When Li₃MoO₃F₃ (space group R3) (at 6 GPa) is calculated with DD-r²SCANH, the calculated band gap is 7.54 eV.
When Ca₂CuN₂ (space group I4/mmm) is calculated with DFT-r2SCAN, the resistivity times mean free path, ρλ (along c) is 19.59 10⁻¹⁶ Ω m².